Calculated properties

Task: estimate the r2SCAN result for a Zn atom (bonded to 4 O; 3.99 Å from the defect) at an O vacancy holding one H (charge +1; as H on metal; the missing O was bonded to 2 In and 1 Ga; nearest metals In at 2.1 Å, In at 2.2 Å, Ga at 2.9 Å, Zn at 3.8 Å and Zn at 4.1 Å) in underdense amorphous InGaZnO4 of density 5.53 g/cm³ (remark: not checked against measurements; a learned potential made the glass; without the cell's charged background, about 0.2 eV higher per unit of positive charge; with the core hole its sign may differ).
Answer: initial-state chemical shift of the Zn 1s binding energy from its mean in the defect-free film 0.12 eV and initial-state ΔBE(Zn 1s) vs. the same atom without the defect 0.04 eV

Q: What does r2SCAN give for a Zn atom (bonded to 4 O; 3.52 Å from the defect) at interstitial H (charge -1; as H on metal; nearest metals Zn at 1.7 Å, Zn at 2.0 Å, Zn at 2.2 Å, Zn at 3.0 Å and Ga at 3.2 Å) in amorphous GaZnO_x (Ga/Zn = 1/5) (remark: not checked against measurements; a learned potential made the glass; usually not the lowest form at this charge; without the cell's charged background, about 0.2 eV higher per unit of positive charge; with the core hole its sign may differ)?
A: The initial-state chemical shift of the Zn 1s binding energy from its mean in the defect-free film is -0.19 eV and the initial-state ΔBE(Zn 1s) vs. the same atom without the defect is -0.20 eV.

Task: estimate the r2SCAN result for a Zn atom (bonded to 3 O; to 4 O without the defect; 1.57 Å from the defect) at an O vacancy holding one H (charge -1; as H on metal; the missing O was bonded to 1 Ga and 2 Zn; nearest metals Zn at 1.6 Å, Ga at 1.6 Å, Zn at 2.2 Å, Zn at 2.6 Å and In at 3.3 Å) in amorphous InGaZnO_x (In/Ga/Zn molar ratio 2/1/1) (remark: not checked against measurements; a learned potential made the glass; the structure isn't a minimum in HSE06; it may ionize in a larger cell; metals trap two of the electrons, and in HSE06 such forms are almost never as stable as charge +1; without the cell's charged background, about 0.2 eV higher per unit of positive charge; with the core hole its sign may differ).
Answer: initial-state chemical shift of the Zn 1s binding energy from its mean in the defect-free film 0.28 eV and initial-state ΔBE(Zn 1s) vs. the same atom without the defect 0.74 eV

Q: What does r2SCAN give for a Zn atom (bonded to 4 O and 1 H; to 4 O without the defect; 1.75 Å from the defect) at interstitial H (charge -1; as H on metal; nearest metals Zn at 1.6 Å, Zn at 1.7 Å, Ga at 2.8 Å, Zn at 3.3 Å and Ga at 3.3 Å) in amorphous InGaZnO_x (In/Ga/Zn molar ratio 2/1/2) (remark: not checked against measurements; a learned potential made the glass; usually not the lowest form at this charge; without the cell's charged background, about 0.2 eV higher per unit of positive charge; with the core hole its sign may differ)?
A: The initial-state chemical shift of the Zn 1s binding energy from its mean in the defect-free film is 0.15 eV and the initial-state ΔBE(Zn 1s) vs. the same atom without the defect is 0.61 eV.

Q: What does r2SCAN give for a Zn atom (bonded to 4 O; 2.55 Å from the defect) at interstitial H (charge -1; as a hydroxyl; nearest metals Zn at 2.5 Å, In at 2.5 Å, Zn at 2.6 Å, Zn at 2.6 Å and In at 2.7 Å) in amorphous InGaZnO_x (In/Ga/Zn molar ratio 1/1/4) (remark: not checked against measurements; a learned potential made the glass; it may ionize in a larger cell; metals trap two of the electrons, and in HSE06 such forms are almost never as stable as charge +1; includes a lasting rearrangement of the glass; without the cell's charged background, about 0.2 eV higher per unit of positive charge; with the core hole its sign may differ)?
A: The initial-state chemical shift of the Zn 1s binding energy from its mean in the defect-free film is 0.27 eV and the initial-state ΔBE(Zn 1s) vs. the same atom without the defect is 0.01 eV.

Q: What does r2SCAN give for a Zn atom (neighbours O at 1.93, 2.01, 2.09, 2.15 and 2.21 Å; nearest metal In at 3.07 Å) in amorphous InGaZnO_x (In/Ga/Zn molar ratio 3/2/1) (no defects, quench #1) (remark: not checked against measurements; a learned potential made the glass)?
A: The initial-state chemical shift of the Zn 1s binding energy from its mean in the defect-free film is -0.10 eV.

Q: What does r2SCAN give for a Zn atom (bonded to 4 O; 3.34 Å from the defect) at an O vacancy holding one H (charge +1; as H on metal; the missing O was bonded to 4 In; nearest metals In at 2.1 Å, In at 2.2 Å, In at 2.2 Å, In at 2.4 Å and Zn at 3.5 Å) in amorphous InZnO_x (In/Zn = 1/1) (remark: not checked against measurements; a learned potential made the glass; without the cell's charged background, about 0.2 eV higher per unit of positive charge; with the core hole its sign may differ)?
A: The initial-state chemical shift of the Zn 1s binding energy from its mean in the defect-free film is 0.14 eV and the initial-state ΔBE(Zn 1s) vs. the same atom without the defect is 0.09 eV.

Q: What does r2SCAN give for a Zn atom (bonded to 4 O; 3.06 Å from the defect) at an O vacancy (charge 0; the missing O was bonded to 1 Ga and 3 Zn; nearest metals Zn at 1.5 Å, Zn at 1.6 Å, Zn at 1.9 Å, Ga at 2.6 Å and Zn at 3.1 Å) in amorphous InGaZnO_x (In/Ga/Zn molar ratio 1/3/6) (remark: not checked against measurements; a learned potential made the glass; includes a lasting rearrangement of the glass; with the core hole its sign may differ)?
A: The initial-state chemical shift of the Zn 1s binding energy from its mean in the defect-free film is 0.16 eV and the initial-state ΔBE(Zn 1s) vs. the same atom without the defect is 0.25 eV.